First-principles data

## amorphous In-Ga oxide (In:Ga = 2:1), In atom (bonded to 6 O; 3.63 Å from the defect) at interstitial H (charge +1; as a hydroxyl; nearest metals Ga at 2.4 Å, In at 2.4 Å, Ga at 2.6 Å, Ga at 2.6 Å and In at 2.8 Å)
r2SCAN meta-GGA results
remark: such values missed their lab check, which had only other elements; a learned potential made the glass; includes a lasting rearrangement of the glass
C_Q(¹¹⁵In): 194 MHz
asymmetry parameter of the nuclear quadrupole interaction: 0.69

## wurtzite-structure AlN with 33.3% of its cation sites occupied by Dy, zero stress, single Al32Dy16N48 SQS, lowest-energy unconstrained switching path found, 48 f.u. reversed
r2SCAN meta-GGA results
remark: not checked against measurements
transition-state energy for polarization switching, relative to the initial polar state: 26.4 meV per formula unit

## reaction Ru(acac)2(CO)2* → Ru(CH3C(O)CC(CH3)O)(acac)(CO)2* + H* on Al-terminated RuAl(100) precovered with 1.9 acac per nm², 1.61 nm² cell, acac: acetylacetonate
RPBE//rev-vdW-DF2 results
remark: the barrier may be too high, as the path starts above the reactants' lowest state; the reactant is unbound in this method, so this means little
reaction barrier measured from the adsorbed reactant: 1.47 eV

## gaseous Si(NMe2)(OiPr)3
PBE0-D3(BJ) results
Si-L bond length (L bound through N): 1.703 Å
Si-L bond length (L bound through O): 1.634 Å
q_IAO of the central Si: 1.72 e
central-atom Si charge from Bader charge analysis: 3.24 e

## intermetallic Ni5Al3 (Cmmm), 0.2 at.% Ni excess, a < b
PBEsol + transition-state theory with r²SCAN vibrations results
remark: the same calculation in r2SCAN missed its lab check on diffusion in compounds; a lower path may exist
activation energy for net-transport (non-tracer) diffusion of whole formula units along the c axis at 300 °C: 3.09 eV
common logarithm of the c-axis net-transport diffusivity (not the tracer value) of whole formula units in cm²/s at 100 °C: -41.6
common logarithm of the c-axis net-transport diffusivity (not the tracer value) of whole formula units in cm²/s at 300 °C: -27.4
common logarithm of the c-axis net-transport diffusivity (not the tracer value) of whole formula units in cm²/s at 400 °C: -23.3

## third transition state in the aqueous cleavage of the Si-Ge bond of SiH2(OH)-GeH3 (a cluster model of SiGe) by F⁻, 3 further explicit waters, etchant at 1 mol/L, associative path; at this point: H transfer
B3LYP-D4/C-PCM results
interatomic distance r(Si-Ge) for the bond to the departing group: 4.187 Å
magnitude of the imaginary vibrational frequency: 1170 cm^-1

## Ni-doped tetragonal (P42/nmc) HfO2 with Ni on 3.12% of cation sites and compensating vacancies on 1.56% of O sites, fully relaxed Hf31NiO63 supercell, one special quasi-random structure
HSE06 on r²SCAN+rVV10 geometries results
remark: not checked against measurements; the tetragonal cell is distorted, and is tetragonal only on average
calculated electronic band gap (counting any defect levels): 5.16 eV

## the reaction NH3* + O* → NH2* + OH* on Al/Sc-terminated Al3Sc(111)
harmonic transition-state theory on rev-vdW-DF2 results
remark: this method missed its lab check on barriers
base-10 logarithm of the per-site forward rate constant in s⁻¹ at 200 °C and unit coverages: 0.3
base-10 logarithm of the per-site forward rate constant in s⁻¹ at 300 °C and unit coverages: 2.3
base-10 logarithm of the per-site forward rate constant in s⁻¹ at 400 °C and unit coverages: 3.7
log10 k_b (s⁻¹ per site, unit coverages) at 300 °C: 8.8

## amorphous In-Ga-Zn-O (In:Ga:Zn = 2:1:3), In atom (neighbours O at 2.09, 2.13, 2.20, 2.23, 2.25 and 2.38 Å; nearest metal Zn at 2.89 Å; 3.42 Å from the defect) at an O vacancy (charge +1; the missing O was bonded to 2 In and 2 Zn; nearest metals Zn at 2.0 Å, In at 2.1 Å, In at 2.4 Å, Zn at 2.8 Å and In at 3.4 Å)
r2SCAN meta-GGA results
remark: a learned potential made the glass; it may ionize in a larger cell; this form is never the stable one in HSE06
s-orbital spin population in the atom's PAW sphere: 0.004 electrons
α minus β p-electron population in the atom's PAW sphere: 0.001 electrons
d-projected spin population within the atomic PAW sphere: 0.000 electrons

## hydrogen-terminated silicon (110) with one Si-H bond per top-layer atom, etch step (*Si)(*SiH)2SiH + NH3(g) → (*Si)(*SiH)SiH(NH2) + *SiH2 (NH3 breaking the Si-Si chain bond), simulation cell of 1.25 nm²
r²SCAN+rVV10 results
dipole change Δμ per cell along the outward surface normal (TS minus starting surface): 0.33 e Å
Hirshfeld (stockholder) charge of the reacting nitrogen atom in the activated complex: -0.17 e
Hirshfeld (stockholder) charge of the reacting hydrogen atom in the activated complex: 0.02 e
change in surface-normal dipole per cell with products adsorbed vs. the pre-reaction surface (outward positive): 0.06 e Å

## Br⁻ formation from gaseous SiHF2Br by electron-induced ion-pair dissociation, leaving SiHF2⁺
r²SCAN-D4//ωB97X-D3(BJ) results
remark: not checked against measurements
thermodynamic energy threshold E_thr at 0 K: 9.38 eV

## pseudomorphic Al0.25Ga0.75N layer on a GaN(0001) substrate, Al atom (bonded to 1 H at 1.76 Å and 4 N at 1.93 to 2.00 Å; bonded to the added H; 0.9 Å into the Al0.25Ga0.75N from the interface at the N face (000-1) of GaN) at interstitial H (charge -1; 0.3 Å into the Al0.25Ga0.75N from the interface at the N face (000-1) of GaN) in a stack
PBEsol ΔSCF on HSE06 geometries results
remark: atoms' shifts narrowly missed their lab check; one small model of the interface; the alloy is an ordered stand-in; the frozen core made Al's shifts 12% off in test molecules
ΔE_B(Al 2p) with respect to the mean E_B inside the Al0.25Ga0.75N without the defect: -0.63 eV
initial-state part of ΔE_B(Al 2p) w.r.t. the mean E_B of interior sites in Al0.25Ga0.75N with the defect absent: -0.54 eV
ΔE_B(Al 2p), final-state component, referred to the average line inside the Al0.25Ga0.75N in the defect-free structure: -0.09 eV

## amorphous InGaZnO4 of low density (4.75 g/cm³), O atom (bonded to 1 Ga and 2 Zn; 3.62 Å from the defect) at interstitial H (charge -1; as H on metal; nearest metals Zn at 1.6 Å, In at 2.5 Å, Zn at 2.7 Å, Zn at 3.0 Å and In at 3.1 Å)
r2SCAN meta-GGA results
remark: not checked against measurements; a learned potential made the glass; usually not the lowest form at this charge; includes a lasting rearrangement of the glass; without the cell's charged background, about 0.2 eV higher per unit of positive charge; with the core hole its sign may differ
ΔE_B(O 1s, initial state) with respect to the pristine-film O average: -0.20 eV
O 1s binding energy shift without final-state effects, relative to the same atom in the absence of the defect: -0.02 eV

## cubic zinc-blende AlN with 8.33% of the cations substituted by Mg and 4.17% by Ta, fully relaxed Al42Mg4Ta2N48 supercell, one special quasi-random structure
DFT (PBEsol) results
remark: not checked against measurements
energy referenced to the wurtzite polymorph: 87.7 meV per formula unit

## Mo(NtBu)2(NMe2)2 adsorbed on bare Co(0001), undissociated, 0.68 molecules/nm²
vdW-DF2 results
remark: partly dissociated, with a bond stretched by over 18%
shortest Mo(adsorbate)-Co(surface) bond length: 2.38 Å

## amorphous Al2O3 with 7.2 OH/nm², bis(tert-butylimido)bis(dimethylamido)molybdenum adsorbed on a full inhibitor layer of aniline (bound by aniline + OH* → C6H6N* + H2O; 4.5 per nm²), 1.11 nm² surface unit cell, gas-phase pressure of 10 Pa
transition-state theory on HSE06-D3(BJ)//r²SCAN+rVV10 results
remark: not checked against measurements; crowded by its periodic images; one patch of a glass that a learned potential made; the slab has a lower form; with estimated vibrations
lg θ_eq for molecular adsorption at 250 °C, with no reactions considered: -8.2

## surface reaction BF(ads) → B(ads) + F(ads) on W(110)
rev-vdW-DF2 results
B-F separation at the saddle point for the dissociating bond: 1.96 Å
magnitude of the imaginary frequency at the transition state in the rigid-slab approximation: 330 cm^-1
Q_ads^TS (Bader, net): -1.08 e
zero-point energy contribution to the forward activation barrier: -0.03 eV

## TiN(001)/a-Al2O3/TiN(001) stack with 5.2 extra O atoms per nm², O atom (bonded to 1 Ti at 1.70 Å and 1 Al at 1.84 Å with an angle of 172°; 1.9 Å into the amorphous Al2O3 from the electrode's outer plane) in a stack
LAK ΔSCF on r²SCAN geometries results
remark: atoms' shifts narrowly missed their lab check; one small model of the interface; the stack has a lower, rebuilt form; the shift's zero is unsure by a few tenths of an eV
O 1s core-level shift with respect to the mean binding energy in a-Al2O3 3–5.5 Å from the metal: -1.44 eV

## Rh (Fm-3m), under a constant hydrostatic pressure of 8 GPa, in tension along [111], other stresses relaxed, stress and strain counted from the hydrostatic state
r2SCAN meta-GGA results
remark: run without spin, though a magnetic state lies lower at the highest stress; past the first instability in r2SCAN
lowest vibrational frequency of a small supercell strained 10% in tension (rigid translations removed, imaginary shown as negative): -0.97 THz
lowest vibrational frequency of a small supercell strained 17.5% in tension (rigid translations removed, imaginary shown as negative): -3.32 THz

## free-standing ZrO2 slab (parent phase: polar orthorhombic Pca21, orientation: (001), cation layers: 6), polar axis ∥ c, HCl coverage of 1 per 27 Å² cell on each face, face signs from as-cut P
HSE06 on r²SCAN+rVV10 geometries results
remark: not checked against measurements
E_rel of the parent crystal (reference: bulk monoclinic P21/c): 62.7 meV per cation

## amorphous Ga2O3, Ga atom (with a share of the trapped electrons; neighbours O at 1.90, 1.94 and 1.99 Å; nearest metal Ga at 2.46 Å; 1.87 Å from the defect) at an O vacancy (charge 0; the missing O was bonded to 3 Ga; nearest metals Ga at 1.7 Å, Ga at 1.9 Å, Ga at 3.1 Å, Ga at 3.2 Å and Ga at 3.7 Å)
r2SCAN meta-GGA results
remark: a learned potential made the glass; includes a lasting rearrangement of the glass
increase in s-electron count within the atomic sphere relative to the same atom without the defect: 0.17

## wurtzite AlN (P63mc), interstitial O, charge -2, no free-carrier scattering, 1e20 defects/cm³, 300 K, relaxation-time approximation
r²SCAN + T-matrix and Boltzmann transport results
remark: this method missed its lab check on dopants that give free carriers; the defect's scattering is probably a little low
phonon frequency at 50% cumulative lattice thermal conductivity: 3.0 THz
MFP at the 50% point of the phonon thermal conductivity accumulation function: 360 nm

## gas-phase reaction SiCl3(OMe) → SiHCl3 + HCHO
CCSD(T)//PBE0-D3(BJ) results
remark: not checked against measurements
Δ‡H at 298 K (one step): 346.3 kJ/mol

## gas-phase reaction Al(dmap)(CH3)2 → Al(CH3NCH2CH(CH3)O)(CH3)2 + CH3, dmap: 1-dimethylamino-2-propoxide
ωB97M-V//PBE0-D3(BJ) results
remark: not checked against measurements
ΔH_rxn at 298 K: 330.7 kJ/mol